Relaxed structures from a DFT study of the aqueous equilibrium [Y(C6H5O7)(H2O)5] ⇌ [Y(C6H4O7)(H2O)5]⁻ + H⁺; ligand, in any protonation state: citrate

They can include metastable forms and fragments. Learned potentials proposed many of the starting structures.

A dissolved species (6 C, 14 H, 12 O and 1 Y atoms, charge -1, singlet), relaxed in B3LYP-D4 in a continuum of water:
33
pbc="F F F"
Y 0.4 -1.079 -0.908
O -0.294 1.059 -0.026
C 0.22 1.337 1.284
C 1.593 1.993 1.113
C 2.632 1.214 0.296
O 2.27 0.191 -0.381
O 3.806 1.642 0.313
C -0.771 2.271 2.001
C -2.203 1.716 2.056
O -2.9 1.93 3.069
O -2.616 1.084 1.019
C 0.381 0.01 2.087
O 0.346 -1.073 1.416
O 0.558 0.078 3.316
H 2.027 2.216 2.098
H 1.452 2.96 0.603
H -0.418 2.496 3.014
H -0.812 3.22 1.441
O 1.839 -2.033 -2.332
O -1.996 -1.326 -0.407
O -0.678 -2.411 -2.828
O 0.457 -3.376 -0.12
O -0.05 0.454 -2.725
H -0.504 0.128 -3.518
H -2.609 -1.424 -1.151
H 2.53 -1.491 -2.737
H -0.103 -3.601 0.64
H -1.011 -3.292 -2.601
H -0.491 1.284 -2.484
H -2.371 -0.62 0.161
H 0.322 -4.085 -0.768
H -1.29 1.057 0.103
H 0.283 -2.528 -3.043

A dissolved species (6 C, 12 H, 11 O and 1 Y atoms, charge -1, singlet), relaxed in B3LYP-D4 in a continuum of water:
30
pbc="F F F"
Y -1.714 -0.382 -0.203
O 0.322 0.377 0.79
C 1.468 0.099 -0.03
C 1.954 -1.312 0.312
C 0.935 -2.454 0.194
O -0.297 -2.186 -0.028
O 1.365 -3.616 0.341
C 2.539 1.162 0.278
C 2.032 2.604 0.105
O 0.827 2.838 0.474
O 2.81 3.471 -0.345
C 1.082 0.174 -1.541
O 1.996 0.148 -2.384
O -0.162 0.24 -1.817
H 2.824 -1.567 -0.31
H 2.305 -1.313 1.358
H 3.427 1 -0.343
H 2.84 1.048 1.333
O -3.897 -0.401 -0.06
O -1.944 -0.6 2.185
O -1.916 2.03 -0.266
O -2.4 -1.545 -2.203
H 0.317 1.382 0.861
H -4.355 -0.017 0.7
H -2.66 -1.149 2.542
H -1.151 -0.826 2.698
H -1.075 2.511 -0.131
H -2.568 2.463 0.306
H -3.177 -2.123 -2.136
H -1.729 -2.056 -2.683

A dissolved species (6 C, 14 H, 12 O and 1 Y atoms, charge -1, singlet), relaxed in B3LYP-D4 in a continuum of water:
33
pbc="F F F"
Y 0.935 0.203 -0.842
O -0.513 -0.868 0.398
C -1.044 -0.152 1.469
C -0.113 -0.309 2.696
C 1.356 0.1 2.504
O 1.825 0.302 1.33
O 2.059 0.198 3.536
C -2.451 -0.671 1.789
C -3.468 -0.563 0.642
O -4.558 -1.18 0.799
O -3.201 0.142 -0.379
C -1.114 1.377 1.163
O -0.4 1.789 0.184
O -1.788 2.131 1.894
H -0.099 -1.379 2.97
H -0.5 0.233 3.572
H -2.883 -0.145 2.656
H -2.378 -1.732 2.076
O -1.139 0.359 -2.149
O 1.21 -2.238 -1.016
O 1.572 2.424 -1.642
O 1.58 -0.153 -3.206
O 3.389 0.005 -0.947
H -1.871 0.253 -1.481
H -1.296 -0.321 -2.821
H 1.02 -2.696 -1.849
H 0.454 -2.42 -0.423
H 0.907 3.116 -1.496
H 1.868 2.528 -2.56
H 2.169 -0.902 -3.389
H 0.864 -0.228 -3.857
H 3.87 0.584 -1.559
H 3.737 0.212 -0.063

A dissolved species (6 C, 18 H, 14 O and 1 Y atoms, charge -1, singlet), relaxed in B3LYP-D4 in a continuum of water:
39
pbc="F F F"
Y 1.165 0.731 1.093
O -3.689 -1.257 -1.242
C -2.275 -1.093 -1.138
C -1.635 -2.51 -1.243
C -0.11 -2.579 -1.145
O 0.409 -2.743 0.012
O 0.566 -2.483 -2.195
C -1.789 -0.17 -2.273
C -1.934 1.326 -1.982
O -3.057 1.779 -1.662
O -0.882 2.049 -2.078
C -1.96 -0.504 0.257
O -0.872 0.134 0.36
O -2.778 -0.701 1.175
H -2.078 -3.125 -0.446
H -1.943 -2.919 -2.216
H -0.744 -0.392 -2.508
H -2.385 -0.414 -3.167
O 1.404 0.917 -1.359
O 0.16 2.864 0.339
O 0.504 -1.344 2.308
O 0.628 1.668 3.008
O 3.119 2.123 0.693
O 2.922 0.376 2.875
O 2.538 -1.163 0.321
H -4.015 -1.33 -0.326
H 2.143 1.457 -1.674
H 0.579 1.312 -1.766
H -0.329 2.729 -0.51
H -0.489 3.228 0.96
H -0.32 -1.181 2.792
H 0.26 -1.962 1.574
H 0.041 2.431 3.088
H 3.691 2.264 1.464
H 2.977 3 0.303
H 2.975 -0.533 3.208
H 2.356 0.858 3.512
H 2.972 -0.963 -0.522
H 1.873 -1.879 0.11

A dissolved species with 12 outer waters (6 C, 38 H, 24 O and 1 Y atoms, charge -1, singlet), relaxed in B3LYP-D4 in a continuum of water:
69
pbc="F F F"
Y 1.095 0.54 -0.791
O -0.35 -0.555 0.528
C -0.733 0.09 1.715
C 0.293 -0.234 2.83
C 1.76 0.038 2.503
O 2.105 0.462 1.354
O 2.599 -0.175 3.418
C -2.129 -0.38 2.136
C -3.247 -0.09 1.133
O -4.347 -0.677 1.342
O -3.045 0.708 0.168
C -0.728 1.634 1.552
O -0.064 2.093 0.563
O -1.3 2.349 2.402
H 0.218 -1.304 3.08
H 0.056 0.312 3.755
H -2.423 0.071 3.097
H -2.1 -1.468 2.3
O -1.022 1.126 -1.79
O 1.976 -1.705 -0.851
O 1.726 2.768 -1.502
O 1.205 0.061 -3.184
O 3.518 0.634 -1.386
H -1.71 0.998 -1.1
H -1.399 0.777 -2.632
H 2.098 -2.197 -1.698
H 1.521 -2.33 -0.238
H 1.08 3.505 -1.399
H 2.19 2.906 -2.341
H 2.089 -0.212 -3.473
H 0.61 -0.672 -3.453
H 4.028 1.035 -0.637
H 3.843 -0.277 -1.445
O 5.303 -0.108 2.933
H 4.325 -0.159 3.09
H 5.555 -0.996 2.639
O -1.113 5.084 2.127
H -0.83 5.176 1.199
H -1.175 4.103 2.241
O -4.043 -0.491 -2.065
H -3.769 0.071 -1.297
H -4.89 -0.882 -1.761
O 2.082 -3.171 -3.151
H 2.646 -2.82 -3.857
H 1.169 -2.879 -3.384
O -0.48 -2.182 -3.531
H -0.933 -2.817 -4.107
H -0.954 -2.213 -2.648
O -6.214 -1.279 -0.511
H -5.554 -1.033 0.193
H -6.37 -2.228 -0.389
O 0.438 -3.037 0.955
H -0.196 -3.62 0.511
H 0.047 -2.113 0.866
O -0.253 4.461 -0.629
H -1.034 4.479 -1.202
H -0.324 3.61 -0.117
O -2.21 0.088 -4.043
H -2.979 -0.177 -3.491
H -1.641 -0.706 -4.06
O 4.475 1.718 0.93
H 5.057 1.16 1.487
H 3.584 1.378 1.189
O -1.811 -2.081 -1.212
H -1.363 -1.469 -0.57
H -2.614 -1.602 -1.506
O 1.853 -1.096 5.882
H 2.114 -0.763 4.987
H 2.692 -1.237 6.345

A dissolved species with 12 outer waters (6 C, 38 H, 24 O and 1 Y atoms, charge -1, singlet), relaxed in B3LYP-D4 in a continuum of water:
69
pbc="F F F"
Y 0.462 -0.806 -1.365
O -0.461 1.376 -0.548
C 0.077 1.769 0.728
C 1.31 2.626 0.453
C 2.331 1.978 -0.479
O 2.185 0.751 -0.809
O 3.287 2.69 -0.86
C -1.009 2.546 1.499
C -2.273 1.708 1.694
O -2.778 1.595 2.838
O -2.748 1.148 0.65
C 0.477 0.508 1.541
O 0.314 -0.623 0.984
O 0.921 0.67 2.695
H 1.821 2.863 1.398
H 1 3.583 0.009
H -0.617 2.882 2.464
H -1.276 3.432 0.903
O 2.166 -1.587 -2.626
O -1.882 -1.242 -0.798
O -0.655 -2.252 -3.082
O 0.691 -3.022 -0.504
O -0.103 0.5 -3.279
H 0.285 0.185 -4.118
H -2.491 -1.342 -1.545
H 3.059 -1.265 -2.417
H -0.078 -3.513 -0.115
H -0.545 -3.188 -2.857
H -0.071 1.486 -3.263
H -2.299 -0.598 -0.194
H 1.126 -3.63 -1.146
H -1.439 1.264 -0.399
H -0.165 -2.127 -3.926
O -1.395 -4.317 0.679
H -1.479 -3.636 1.397
H -2.196 -4.217 0.143
O -1.788 2.785 5.07
H -2.144 2.382 4.236
H -2.15 3.683 5.088
O 4.621 -0.491 -1.373
H 3.789 -0.071 -1.058
H 5.017 0.228 -1.91
O 1.119 -1.334 -4.982
H 1.696 -1.441 -4.155
H 1.602 -1.725 -5.724
O -1.299 -2.346 2.525
H -0.773 -1.733 1.966
H -2.143 -1.867 2.729
O 2.162 -4.194 -2.5
H 2.221 -3.192 -2.643
H 1.646 -4.528 -3.249
O 5.197 1.964 -2.649
H 4.461 2.236 -2.04
H 4.813 1.999 -3.538
O -3.622 -1.04 3.163
H -4.205 -1.074 2.374
H -3.346 -0.095 3.17
O -0.155 3.144 -2.696
H -0.351 2.736 -1.825
H -0.973 3.594 -2.956
O -4.994 -0.446 0.777
H -4.23 0.178 0.706
H -4.893 -1.048 0.025
O 0.984 2.695 4.616
H 0.025 2.779 4.815
H 1.008 2.043 3.884
O 0.534 -1.43 4.508
H -0.143 -1.904 3.984
H 0.767 -0.683 3.913

A dissolved species with 12 outer waters (6 C, 40 H, 25 O and 1 Y atoms, charge -1, singlet), relaxed in B3LYP-D4 in a continuum of water:
72
pbc="F F F"
Y 1.06 0.643 -0.519
O -0.66 -0.044 0.719
C -1.166 0.884 1.645
C -0.386 0.746 2.973
C 1.137 0.736 2.854
O 1.719 0.994 1.762
O 1.77 0.455 3.917
C -2.655 0.61 1.887
C -3.553 0.745 0.66
O -4.7 0.222 0.717
O -3.139 1.397 -0.348
C -0.963 2.352 1.168
O -0.114 2.524 0.224
O -1.559 3.28 1.743
H -0.677 -0.195 3.464
H -0.653 1.551 3.675
H -3.057 1.288 2.657
H -2.765 -0.411 2.283
O -0.96 1.05 -1.945
O 1.893 -1.579 0.192
O 1.914 2.509 -1.817
O 1.286 -0.458 -2.646
O 3.546 0.577 -0.659
H -1.692 1.187 -1.291
H -1.312 0.349 -2.534
H 1.241 -2.012 0.808
H 2.735 -1.5 0.699
H 1.353 3.328 -1.848
H 2.195 2.329 -2.727
H 2.215 -0.706 -2.858
H 0.782 -1.31 -2.686
H 3.962 1.451 -0.706
H 3.992 0.084 0.076
O -1.93 -1.9 -0.803
H -2.34 -1.466 -1.579
H -1.543 -1.163 -0.26
O 1.016 -2.186 4.4
H 1.325 -1.253 4.35
H 1.827 -2.714 4.445
O 2.626 -3.449 -1.705
H 2.42 -2.849 -0.951
H 1.77 -3.456 -2.179
O 4.357 -1.081 1.284
H 4.432 -0.715 2.209
H 5.106 -1.682 1.158
O 4.395 0.037 3.714
H 4.613 -0.567 4.44
H 3.416 0.222 3.809
O 0.168 4.564 -1.531
H -0.462 4.29 -2.236
H -0.061 3.974 -0.771
O -0.037 -2.846 -2.534
H -0.563 -3.088 -3.31
H -0.7 -2.586 -1.839
O -2.671 -0.699 -3.24
H -2.794 -1.183 -4.069
H -3.438 -0.076 -3.155
O -4.543 1.164 -2.62
H -5.421 0.806 -2.422
H -4.106 1.282 -1.73
O -0.074 -2.438 1.792
H 0.258 -2.337 2.711
H -0.395 -1.537 1.509
O -5.526 -1.175 2.882
H -6.418 -1.467 2.646
H -5.211 -0.661 2.092
O 3.942 -1.231 -2.846
H 3.624 -2.085 -2.473
H 4.015 -0.633 -2.074
O -1.495 3.343 -3.409
H -1.088 3.273 -4.285
H -1.284 2.49 -2.96
